Al(N(CH$_3$)$_2$)2F(ads) on Al$_3$Ta(110) (Al termination) by r2SCAN+rVV10//rev-vdW-DF2 (remark: the same calculation in rev-vdW-DF2 missed its lab check on binding energies) => ΔG$_{ads}$ (harmonic approximation, 200 °C, 10 Pa) -1.79 eV, ΔG$_{ads}$ (harmonic approximation, 300 °C, 10 Pa) -1.47 eV, ΔG$_{ads}$ (harmonic approximation, 400 °C, 10 Pa) -1.15 eV
SiH$_3$CH$_3$* dissociation to SiH$_2$CH$_3$* + H* at the (0001) surface of ruthenium by optB88-vdW//rev-vdW-DF2 (remark: the same calculation in rev-vdW-DF2 missed its lab check; it probably has a faster way to split; no saddle was found on the path; a reactant or product has no intact minimum) => E$_{max}$(proposed path) − E(gas-phase reactant) -2.19 eV
O interstitial at the Σ5 (310)/[001] symmetric tilt GB in NiSi$_2$ (fluorite structure), one solute atom per 0.92 nm² by RPBE (remark: not checked against measurements; the fracture surfaces are metastable; the cut leaves faces that lie above the crystal's plain ones) => solute-induced change in the work of separation per solute atom in the Rice-Wang model, lowest-energy site on either fracture surface (negative = embrittling) -1.02 eV
amorphous indium gallium zinc oxide with an atomic ratio of In:Ga:Zn = 5:1:6, H atom (neighbours Zn at 1.82 Å (which has 4 O), Zn at 1.83 Å (3 O), In at 2.23 Å (5 O); nearest O at 2.44 and 2.50 Å; H at 2.23 Å) at an O vacancy holding two H (charge 0; as two H on metals; the missing O was bonded to 1 In and 3 Zn; nearest metals Zn at 1.9 Å, Zn at 1.9 Å, In at 2.1 Å, Zn at 2.2 Å and In at 3.6 Å) by LAK on r2SCAN geometries (remark: such values missed their lab check, which had only other elements; a learned potential made the glass) => electric quadrupole coupling constant C_Q of the ²H nucleus 0.038 MHz, asymmetry parameter η of the electric field gradient tensor 0.78
an isolated pair of neutral He and Os atoms, lowest electronic state found, the interaction energy over the bare nuclei's repulsion by scalar-relativistic r2SCAN (remark: not checked against measurements; lacks spin-orbit coupling, which matters here) => interatomic screening function at 1.2 Å separation 0.00348, interatomic screening function at 1.3 Å separation 0.00239, interatomic screening function at 1.4 Å separation 0.00173, interatomic screening function at 1.5 Å separation 0.00137, interatomic screening function at 1.6 Å separation 0.00121, interatomic screening function at 1.8 Å separation 0.000803
gas-phase DEA reaction As$_2$H$_4$ + e⁻ → AsH$_2$AsH + H⁻, parent molecule: diarsane by ωB97M-V//ωB97X-D3(BJ) (remark: not checked against measurements) => thermochemical threshold at 0 K 2.27 eV
clean tungsten (110) surface, reaction MoCp2H2 → C10H11Mo* + H* (by C-H scission; MoCp2H2 = bis(cyclopentadienyl)dihydridomolybdenum) at a full inhibitor layer of acetic acid (bound by AcOH → C2H3O2* + ½ H2; 7.4 per nm²), 1.48 nm² cell, gas at 10 Pa by transition-state theory on r2SCAN+rVV10 (remark: not checked against measurements; from a constrained structure, not a true saddle; the final products' energy is unknown; with estimated vibrations) => log₁₀ of the net reaction rate per surface site (s⁻¹) at 150 °C, side reactions ignored -90.8, log₁₀ of the net reaction rate per surface site (s⁻¹) at 250 °C, side reactions ignored -73.6, log₁₀ of the net reaction rate per surface site (s⁻¹) at 350 °C, side reactions ignored -61.9
thermal ALD of Ni$_2$Si on the Ni-terminated (100) face of δ-Ni$_2$Si (b axis shortest, c axis longest) with NiCl$_2$ in the first half-cycle and Si$_3$H$_8$ in the second, doses: 10 Pa for 2 s then 100 Pa for 10 s, with 5 s purges by a mean-field microkinetic model on RPBE//rev-vdW-DF2 (worse than guessing on published processes) (remark: this model missed its lab check; growth from the precursor alone may be false; some by-products' volatility is assumed; saturation is unsure, as dense layers rebuild the surface; unlimited, CVD-like growth from an endless supply of gas, off the film's composition; the amount may depend on the film's assumed reach) => net growth per cycle (GPC) of Ni at 400 °C 34 atoms/nm², net growth per cycle (GPC) of Si at 400 °C 69 atoms/nm²
SiOₓ glass (x = 1.5, simulated as Si$_{44}$O$_{66}$), reaction Si-Si + NH3 → Si-NH2 + H-Si of one molecule with one Si-Si bond, at one 2.34 Å bond picked as typical, with the attacked Si bonded to 2 O and 2 Si, and the leaving Si to 4 Si at angles of 96°, 97° and 104° to the bond by r2SCAN+rVV10 (remark: the glass is a bond-switching model; other bonds change too) => ZPVE contribution to the reactant-complex energy (w.r.t. the infinitely separated molecule and glass) 0.15 eV
scandium trialuminide (Al$_3$Sc) (#221), Al-site Ga by RPBE + defect scattering theory (remark: not checked against measurements) => residual resistivity increase per at.% of defects, dilute limit 0.220 μΩ cm per at.%
an O vacancy holding one H in amorphous Ga-Zn oxide (Ga:Zn = 1:1), charge +1, with H bonded to Ga at 1.67 Å, Ga at 1.73 Å, and 2.60 Å from the nearest O by r2SCAN (remark: a learned potential made the glass; this method's wavenumbers just missed their lab check) => largest harmonic wavenumber of the hydrogen vibrations 1619 cm^-1, q$_{Bader}$(H) -0.46 e
CdCl2-type cobalt chloride (#166) by RPBE//rev-vdW-DF2 (remark: open d shells are described poorly without a U; only collinear orders in a small cell were searched) => total magnetic moment per formula unit 0.00 Bohr magnetons, maximum local magnetic moment 2.53 Bohr magnetons; vs measured: ordered moment 3.1 μB (rhombohedral, for Co, neutron diffraction)
α-antimony telluride, Te-site B, on the 6c site with 3 Sb neighbours at a mean 3.00 Å by HSE06 (remark: a charge may not be stable; a further charge may be stable; this method missed its lab check) => highest stable charge state -1 e, q$_{min}$ (lowest stable charge state) -3 e
sinoite (disilicon dinitride oxide), O-site F paired with Si-site P, charge -2, atom: Si with 1 F at 1.59 Å and 3 N at 1.71 to 1.72 Å, 1.6 Å from the defect by r2SCAN => net Bader charge on Si in the ground state 3.13 e, Si Bader charge variation ΔQ with respect to the perfect lattice 0.00 e
CrGa$_4$ (#229), r2SCAN structure by r2SCAN + spin-orbit coupling + Boltzmann transport with a constant mean free path (remark: not checked against measurements) => three-axis average of the transverse orbital MR at a field-mean free path product of 100 T nm 2.8 %, three-axis average of the transverse orbital MR at a field-mean free path product of 1000 T nm 130 %, orbital magnetoresistance with field parallel to current (average of three axes, B times mean free path = 100 T nm) 0.86 %, orbital magnetoresistance with field parallel to current (average of three axes, B times mean free path = 1000 T nm) 12 %
a shorted capacitor of tetragonal (P4mm) PbTiO3 (001) between Co-ended CoAl(001) electrodes, 17 cation planes thick, ending in TiO2, CsCl-type CoAl strained to fit the film, abrupt single-domain model, planes counted from the interface that the polarization points away from by r2SCAN+rVV10 (remark: not checked against measurements) => layer-resolved density of states at E$_F$ for cation layer 7 9.7e-06 per eV per cation, layer-resolved density of states at E$_F$ for cation layer 8 6.4e-06 per eV per cation, layer-resolved density of states at E$_F$ for cation layer 9 1.1e-05 per eV per cation, layer-resolved density of states at E$_F$ for cation layer 10 5.3e-05 per eV per cation, layer-resolved density of states at E$_F$ for cation layer 11 0.00094 per eV per cation, layer-resolved density of states at E$_F$ for cation layer 12 0.00053 per eV per cation